DFT results

Within rev-vdW-DF2//r2SCAN+rVV10, the reaction O-SiH(NMe2)2* + H2O → O-Si(NMe2)2(OH)* + H2 (co-reactant's ligand exchange; following O-H* + SiH(NMe2)3 → O-SiH(NMe2)2* + HNMe2; the grafted Si is bonded to one O of the surface) on α-cristobalite SiO2(101) slab with 4.9 single Si–OH groups per square nanometer of surface (1.63 nm² cell) (remark: not checked against measurements; includes a rearrangement after desorption) is found to have a desorption energy of the gaseous byproduct of -0.47 eV.

an As vacancy near the interface of In0.5Ga0.5As strained in-plane to the InP(001) lattice (6.6 Å into the In0.5Ga0.5As from interface 1, at a site bonded to 2 Ga + 2 In) was studied in HSE06 hybrid DFT (remark: one site in one model; one charge is only metastable; not converged with the cell's size; this method missed its lab check), where its E(+1/-1) − E_V, with E_V of In0.5Ga0.5As equals 0.73 eV, its trap level (+1/-1) below E_C of In0.5Ga0.5As equals -0.22 eV, its E(+1/-1) − E_V, with E_V of InP equals 1.20 eV, its trap level (+1/-1) below E_C of InP equals 0.12 eV, its E(0/-1) − E_V, with E_V of In0.5Ga0.5As equals 0.69 eV and its trap level (0/-1) below E_C of In0.5Ga0.5As equals -0.17 eV.

An Al atom (in C2H6AlO; bonded to O and C, and to 2 O of the surface) of the adsorbed product of the step O-AlEt2* + H2O → O-AlEt(OH)* + C2H6 (earlier: AlEt3 monomer binds at O-H and loses Et as C2H6) on a-InGaZnO4 functionalized with OH at 6.9 groups/nm² (coverage 0.86 per nm²) was studied in r2SCAN+rVV10 (remark: one small patch, and a learned potential made the glass; the surface is metastable, as it has a lower form; the product may have lower forms), where its internuclear distance of the aluminum-oxygen bond equals 1.74 Å, its internuclear distance of the aluminum-carbon bond equals 1.96 Å, its min. Al-O bond length (to surface) equals 1.81 Å, its Al-O bond length to surface (max) equals 1.83 Å and its height h above the top non-H atom of the adsorbate-free slab equals 0.3 Å.

Zn_6 cluster on 1L-MoSe2 (lowest form found, unreacted with the surface) was studied in DFT (PBEsol) (remark: the same calculation in r2SCAN+rVV10 missed its lab check; a larger cell may hold a lower, longer shape), where its energy per atom to break the cluster up completely into isolated adatoms on the surface equals 0.42 eV, its E_(N−1) + E_1 − E_N (adsorbed clusters and isolated adatom) equals 0.74 eV, its E_form per atom (vs. bulk metal) equals 0.99 eV, its average energy per atom needed to remove all atoms of the cluster from the surface to vacuum as free atoms equals 0.60 eV, its energy required to break up into separate 4- and 2-atom clusters on the surface equals 0.96 eV and its energy required to break up into separate 3- and 3-atom clusters on the surface equals 0.82 eV.